At the B3LYP-D4/C-PCM level, the first saddle point along the Al–Sb bond-breaking path for AlCl2(H2O)-SbH2 (AlSb cluster model) + H2O in the aqueous phase (3 further explicit waters, in pure water, hydrolysis; at this point: Al-Sb breaks) shows a length of the Al–Sb bond to the leaving group of 3.536 Å and a magnitude of the unstable-mode frequency of 97 cm⁻¹.